Computed values

Compound & Space group & Functional & Electrons per atom (filled shells, Sn 5p) & Band centre from the Fermi level (filled shells, Sn 5p) [eV] \\
\hline
Sn3InMg12 & P4/mmm & r2SCAN & 4.2 & -2.73 \\